Compound  Symmetry  System  Functional  δ(Sn) relative to CaSnO3 or SnO2 [mm/s]  Quadrupolar splitting for Sn [mm/s]  Vzz(Sn) [×10²¹ V/m²]  Asymmetry parameter η of the Sn EFG tensor
BaPtSn2Si  I4mm  119Sn Mössbauer spectrum  r2SCAN  2.15  -1.50  17.6  0.42
KSnCl3  #62  119Sn Mössbauer spectrum  r2SCAN+rVV10  3.85  1.39  -16.6  0.27